1. ScRuIr2B [P4/mmm]: DFT (r2SCAN) electronic density of states N(EF) with SO coupling 0.28 per eV per atom, cohesive energy including spin-orbit coupling 6.46 eV per atom
2. Sn2Te2Se [R-3m]: r2SCAN+rVV10 electronic density of states N(EF) with SO coupling 0.40 per eV per atom
3. Zr3Au2 [P4/mmm]: DFT (r2SCAN) electronic density of states N(EF) with SO coupling 0.82 per eV per atom
4. Hf3TiC4 [Pm-3m]: DFT (r2SCAN) electronic density of states N(EF) with SO coupling 0.12 per eV per atom, cohesive energy including spin-orbit coupling 7.66 eV per atom
5. Ca2Ir2Al3 [C2/m]: DFT (r2SCAN) electronic density of states N(EF) with SO coupling 0.44 per eV per atom, cohesive energy including spin-orbit coupling 4.72 eV per atom
6. NbWMo2B4 [Amm2]: DFT (r2SCAN) electronic density of states N(EF) with SO coupling 0.38 per eV per atom
7. Ir2GaAl3 [Pmc21]: DFT (r2SCAN) electronic density of states N(EF) with SO coupling 0.23 per eV per atom
8. Ca3Mg2Sn4 [C2/m]: DFT (r2SCAN) electronic density of states N(EF) with SO coupling 0.21 per eV per atom